Calculated properties

1. Mg4CdZnAs4 (#6), under biaxial strain of -0.5% in the (100) plane: PBEsol hole mass (harmonic mean over directions) 0.266 m_e, energy relative to the unstrained cell 0.377 meV/atom, mean in-plane stress, positive in tension -0.517 GPa
2. Cu2InAlO4 (#12), uniaxial [100] strain of -1%: LDA computed smallest direct gap 1.260 eV